DFT results

Formula & Space group & Case & Functional & Remark & Result & lab value \\
\hline
orthorhombic Pd5Al3 & Pbam & - & DFT-r2SCAN & - & total magnetic moment per atom 0.00 μ_B/atom & - \\
(001)-oriented monoclinic Fe5Pd7 surface & C2/m & - & DFT-r2SCAN & - & surface formation energy 1.53 J m-2 & - \\
tetragonal AgZn2GaSe4 & I-42m & - & HSE06 with spin-orbit coupling where it matters, averaged at 300 K, over all directions & - & average effective mass of holes with the HSE06 hybrid functional 0.76 m₀ & - \\
monoclinic Pt3Si & C2/m & - & r²SCAN, from the optical spectrum & - & free-carrier plasma energy 2.38 eV & - \\
rhombohedral Sc2AsTe & R-3m & - & r²SCAN+rVV10 & - & total magnetic moment per atom 0.00 μ_B/atom & - \\
Li3Sc2 & I4/mmm & - & DFT-r2SCAN & - & G-modulus 15 GPa; modulus of elasticity 39 GPa & - \\
trigonal Hf6ON2 & P-31m & gap: HSE06 & Meep, on r²SCAN & - & mask's best-focus shift between two pitches 6.0 nm; photomask dense-line image contrast 98.2 % & - \\
monoclinic NiTeO4 & P21/c & - & DFT-HSE06 & with a line 91% as strong at 686 cm⁻¹ & wavenumber of the most intense infrared band (HSE06) 666 1/cm & - \\
triclinic Mn5VO8 & P-1 & - & r²SCAN+U & - & mean atomic volume 11.6 Å^3/atom & - \\
Sc2MgHf & P4/mmm & - & Eliashberg theory (on r²SCAN's linear response, with PBEsol's spin-orbit correction) & - & Sommerfeld constant from r2SCAN with any spin-orbit coupling correction included 11.77 mJ/(mol K²); T_c (anisotropic Eliashberg, r2SCAN, any SOC correction included) 1.2 K; total EPC strength 0.45; r2SCAN superconducting transition temperature from isotropic Eliashberg theory including any spin-orbit correction 0.6 K; r2SCAN pairing gap variation over the Fermi surface, with spin-orbit correction if any 147 %; clean-limit London penetration depth (r2SCAN, with any spin-orbit correction) 84 nm & - \\
orpiment (As2S3) & P21/c & - & r²SCAN+rVV10 & - & m_h* along the heaviest direction 5.98 m₀; energy separation to the next band at the valence band maximum 0.28 eV; minimum energy spacing between the highest and second-highest valence bands near the band edge 0.10 eV; splitting between the spin-up and spin-down valence band maxima 0.00 eV & - \\
SrZr(BO3)2 & R-3 & - & BSE on r²SCAN & - & O K-edge XLD 1.80 Mb; redshift of the first oxygen K-edge peak from the conduction band onset by the Bethe-Salpeter equation 2.3 eV & - \\
monoclinic BaB2S4 & Cc & - & r²SCANh & - & E_form -1.18 eV per atom & - \\
rhombohedral Ag4CuBr5 & R3m & - & DFT-HSE06 & - & maximum phonon frequency ω_max at Γ (HSE06, no NAC) 156 1/cm; maximum IR mode intensity calculated with HSE06 189 km/mol per formula unit; summed intensity of all IR-active modes per unit volume with the HSE06 hybrid functional 1.78 km/mol per Å³; relative contribution of the most intense peak to the total infrared intensity at the HSE06 level 36 % & - \\
NiFe2O4 & P4122 & temperature: 300, grain: 20 & r²SCAN+U & - & relative weight of four-phonon processes in the scattering of heat-conducting phonons at 300 K (r2SCAN+U Boltzmann transport) 3.5 %; mean free path at which the normalized cumulative κ_ph reaches 0.5 at 300 K in r²SCAN+U BTE calculations 224.0 nm & - \\
monoclinic FeCo4Ga & C2/m & - & DFT-r2SCAN & - & G-modulus 86 GPa; modulus of elasticity 223 GPa & - \\
orthorhombic CuInTeS & I212121 & - & DFT-HSE06 & - & calculated lowest direct bandgap 0.92 eV; calculated electronic band gap E_g with SOC included 0.78 eV; density 5.44 g/cm³; energy above the lowest-energy combination of other phases 48 meV atom⁻¹ & - \\
CdI2-type SiS2 & - & temperature: 300, bands: hse06, carriers: holes, doping: 19 & r²SCAN's bands fitted to HSE06's (without spin-orbit coupling) & - & input band gap at the HSE06 level 2.22 eV & - \\
monoclinic Sc4Zn & C2/m & wavelength: 633, thickness: 10 & DFT-r2SCAN & - & smallest principal value of ħω_p 1.06 eV; second-largest principal plasma energy ħω_p as a fraction of the largest 0.71; reflectivity at 633 nm 55 %; −ε′/ε″ (633 nm) 0.15; L* 78; a* value 2 & - \\
tetragonal SrGd2Se4 & I-42d & - & DFT-r2SCAN & - & G-modulus 30 GPa; modulus of elasticity 76 GPa & - \\
rhombohedral NaAsTe2 & R-3m & carriers: holes, per-atom: 0.1 & DFT-r2SCAN & - & superconducting T_c at 0.1 holes/atom (r2SCAN) 1.0 K; anisotropic T_c at a doping of 0.1 holes per atom (r2SCAN) 1.1 K; e-ph coupling parameter for 0.1 doped holes per atom using the r²SCAN functional 0.50; ω_log (r2SCAN, 0.1 holes/atom) 7.9 meV & - \\
tetragonal CuHg2BSe4 & I-4 & temperature: 300 & DFT-HSE06 & - & lattice thermal conductivity along the most conductive direction at 300 K from the Boltzmann transport equation with HSE06 0.87 W/m·K; mean phonon thermal conductivity κ_ph at 300 K for isotopically pure material (Boltzmann transport, HSE06) 0.86 W/m·K; HSE06-BTE ratio of four-phonon to total scattering for heat-conducting modes at T = 300 K 26.0 %; cutoff MFP giving half of the total lattice thermal conductivity at 300 K by the BTE with the HSE06 hybrid functional 37.8 nm; lattice thermal conductivity along the a axis at 300 K from the Boltzmann transport equation with HSE06 0.87 W/m·K; HSE06-BTE κ_l ∥ b at 300 K 0.87 W/m·K & - \\
tetragonal WB & - & - & DFT-r2SCAN & - & E_form -0.38 eV per atom & formation enthalpy -66.1 kJ/mol (tetragonal, 298 K) \\
Zr2PbN & P63/mmc & (10-12) surface & DFT-r2SCAN & - & vacuum work function 3.54 eV & - \\